NaAcS2 (R-3m) was studied in hybrid DFT (HSE06), where its calculated minimum direct energy gap equals 3.96 eV and its calculated E_gap with SO coupling equals 3.59 eV. Within hybrid DFT (HSE06), Ba4YBi2TaO12 (R3) is found to have a calculated minimum direct energy gap of 2.50 eV.